Calculated properties

At the PBEsol ΔSCF on r2SCAN+rVV10 geometries level, a surface Zn atom (bonded to 3 O, and to Cl of the adsorbate; 1.6 Å below the adsorbate-free surface's top heavy atom) beside intact adsorbed AlMe2Cl on bare a-InGaZnO<sub>4</sub> (θ = 0.86 nm⁻²) (remark: its lab check passed, but had no case like this; one small patch, and a learned potential made the glass; its calibration, in a metal, may not carry over; at best metastable, as a reacted form is lower) shows a core-level Zn 2p3/2 binding energy (from the vacuum level of the adsorbate-free surface, calibrated to one measured line) of 1027.36 eV.

According to r2SCAN ΔSCF on r2SCAN+rVV10 geometries, a surface Zn atom (bonded to 2 O, and to 2 Cl of the adsorbate; 1.4 Å above the adsorbate-free surface's top heavy atom) beside the adsorbed product of the step HfCl3* → HfCl2* + Cl* (earlier: HfCl4 dissociates at its bond to Cl) on adsorbate-free wurtzite-type ZnO(10-10) (θ = 0.75 nm⁻²) (remark: its lab check passed, but had no case like this; its calibration, in a metal, may not carry over; the product may have lower forms) has a core-level Zn 2p3/2 binding energy (from the vacuum level of the adsorbate-free surface, calibrated to one measured line) of 1027.51 eV.